trigonal Cd2MgS3 (space group P3m1, trigonal), -3% biaxial strain in the (0001) plane by r2SCAN meta-GGA -> relative change in the (0001) interplanar spacing 2.788 %
trigonal As2CaZn2 (space group P-3m1, trigonal), -2% biaxial strain in the (0001) plane by DFT (PBEsol) -> relative change in the (0001) interplanar spacing 1.148 %
trigonal HfPtS4 (space group P-3m1, trigonal), +2% biaxial strain in the (0001) plane by HSE06+D3 -> relative change in the (0001) interplanar spacing -1.527 %
hexagonal dinickel germanide (space group P63/mmc, hexagonal), -2% biaxial strain in the (0001) plane by r2SCAN meta-GGA -> relative change in the (0001) interplanar spacing 1.627 %
hexagonal BiFTe (space group P63mc, hexagonal), +1% biaxial strain in the (0001) plane by r2SCAN meta-GGA -> relative change in the (0001) interplanar spacing -1.313 %
rhombohedral Al3Bi2GaP2 (space group R3m, rhombohedral), +1.5% biaxial strain in the (0001) plane by r2SCAN meta-GGA -> relative change in the (0001) interplanar spacing -0.695 %
rhombohedral ordered Ga0.5Al0.5P (space group R3m, rhombohedral), -0.75% biaxial strain in the (0001) plane by r2SCAN meta-GGA -> relative change in the (0001) interplanar spacing 0.349 %
hexagonal CoGeTi (space group P-62m, hexagonal), +2.4% biaxial strain in the (0001) plane by DFT (PBEsol) -> relative change in the (0001) interplanar spacing -2.937 %
3R-MoSSe, -1.5% biaxial strain in the (0001) plane by r²SCAN+D3(BJ) -> relative change in the (0001) interplanar spacing 0.873 %
Cd5S2Se3 (space group R3m), -0.5% biaxial strain in the (0001) plane by HSE06 hybrid DFT -> relative change in the (0001) interplanar spacing 0.419 %
rhombohedral ordered Mg0.5Zn0.5Se (space group R-3m, rhombohedral), -2% biaxial strain in the (0001) plane by DFT (PBEsol) -> relative change in the (0001) interplanar spacing 1.310 %
trigonal Ga2MnNi3 (space group P-3m1, trigonal), -0.75% biaxial strain in the (0001) plane by r2SCAN meta-GGA -> relative change in the (0001) interplanar spacing 0.469 %
rhombohedral CoHfNiSi3 (space group R3m, rhombohedral), -0.5% biaxial strain in the (0001) plane by r2SCAN meta-GGA -> relative change in the (0001) interplanar spacing 0.435 %
trigonal HfN3TiV (space group P3m1, trigonal), +1.6% biaxial strain in the (0001) plane by r2SCAN meta-GGA -> relative change in the (0001) interplanar spacing -1.356 %
rhombohedral AlB3GaN5 (space group R3m, rhombohedral), -0.75% biaxial strain in the (0001) plane by r2SCAN meta-GGA -> relative change in the (0001) interplanar spacing 0.196 %
33R-silicon carbide, +1.5% biaxial strain in the (0001) plane by r2SCAN meta-GGA -> relative change in the (0001) interplanar spacing -0.259 %
rhombohedral ordered Mg0.8Zn0.2O (space group R-3m, rhombohedral), +0.8% biaxial strain in the (0001) plane by r2SCAN meta-GGA -> relative change in the (0001) interplanar spacing -0.348 %
4H-Ag (space group P63/mmc), -2% biaxial strain in the (0001) plane by r2SCAN meta-GGA -> relative change in the (0001) interplanar spacing 1.762 %
hexagonal AsSc2Te (space group P63/mmc, hexagonal), -1% biaxial strain in the (0001) plane by r2SCAN meta-GGA -> relative change in the (0001) interplanar spacing 0.768 %
trigonal CN2O2Y2 (space group P-3m1, trigonal), -1.5% biaxial strain in the (0001) plane by r2SCAN meta-GGA -> relative change in the (0001) interplanar spacing 1.101 %
trigonal bismuth oxysulfide (space group P-3m1, trigonal), +1% biaxial strain in the (0001) plane by HSE06 hybrid DFT -> relative change in the (0001) interplanar spacing -0.985 %
rhombohedral Mg2S3TeZn2 (space group R3m, rhombohedral), +1.5% biaxial strain in the (0001) plane by HSE06 hybrid DFT -> relative change in the (0001) interplanar spacing -0.924 %
rhombohedral barium carbonate (space group R3m, rhombohedral), -1% biaxial strain in the (0001) plane by HSE06 hybrid DFT -> relative change in the (0001) interplanar spacing 1.594 %
hexagonal Cr3N (space group P6322, hexagonal), -4.5% biaxial strain in the (0001) plane by r2SCAN meta-GGA -> relative change in the (0001) interplanar spacing 4.535 %
delafossite silver aluminate (space group R-3m, rhombohedral), +1% biaxial strain in the (0001) plane by r2SCAN meta-GGA -> relative change in the (0001) interplanar spacing -0.268 %
In4GaP2Sb3 (space group R3m), -2% biaxial strain in the (0001) plane by r2SCAN meta-GGA -> relative change in the (0001) interplanar spacing 1.122 %
BaLaZn2Si2 (space group P-3m1), +2% biaxial strain in the (0001) plane by r2SCAN meta-GGA -> relative change in the (0001) interplanar spacing -1.250 %
trigonal S2SeZn3 (space group P3m1, trigonal), -1.5% biaxial strain in the (0001) plane by DFT (PBEsol) -> relative change in the (0001) interplanar spacing 0.997 %
hexagonal Ni5Pt (space group P-6m2, hexagonal), +0.75% biaxial strain in the (0001) plane by DFT (PBEsol) -> relative change in the (0001) interplanar spacing -0.655 %
3R-molybdenum diselenide, -1.2% biaxial strain in the (0001) plane by r²SCAN+D3(BJ) -> relative change in the (0001) interplanar spacing 0.725 %
MgPb2Se3 (space group P-3m1), +2.4% biaxial strain in the (0001) plane by DFT (PBEsol) -> relative change in the (0001) interplanar spacing -2.413 %
trigonal HMgPRa (space group P3m1, trigonal), +0.5% biaxial strain in the (0001) plane by r2SCAN meta-GGA -> relative change in the (0001) interplanar spacing -0.466 %